{"compound": "CP2Sr2Y2", "space_group": "I4/mmm", "method": "r2SCAN+rVV10", "V/N [Å^3/atom]": 24.7}
{"compound": "FeMnO6Yb2", "space_group": "P21/c", "method": "DFT (r2SCAN)", "remark": "the magnetic order is undecided", "maximum local magnetic moment [μ_B]": 3.78, "net magnetization [T]": 0.22, "energy of the lowest non-ferromagnetic order relative to the ferromagnetic state [meV per magnetic atom]": -51}
{"compound": "Co2MgO3", "space_group": "Cmcm", "method": "r2SCAN+U", "total magnetic moment per atom [μ_B/atom]": 0.00}
{"compound": "B5Mo", "space_group": "Pmma", "system": "treated as non-magnetic", "method": "DFT (r2SCAN)", "V/N [Å^3/atom]": 8.2}